PBE gives a (001) thin film of TaAl₁₂ (about 8 Å thick) an a-axis lattice constant of 7.669 Å, a b lattice parameter of 7.669 Å, a mean nearest-neighbour (NN) spacing of 2.722 Å and a thickness between the outermost atoms of 6.439 Å.